First-principles data

We ran r2SCAN+rVV10 on WTi2S6 in C2/m and found that its mean distance from the Ti site to its 6 nearest neighbours is 2.418 Å.
We ran r2SCAN on Sr2ZrTiO6 in P21/c and found that its mean distance from the Ti site to its 6 nearest neighbours is 1.970 Å.
We ran r2SCAN+D3(BJ) on ZrTi$_{2}$S$_{3}$Se$_{3}$ in Cm and found that its mean distance from the Ti site to its 6 nearest neighbours is 2.491 Å.
We ran r2SCAN on HfTiGe$_{2}$O$_{8}$ in C2/m and found that its mean distance from the Ti site to its 6 nearest neighbours is 1.961 Å.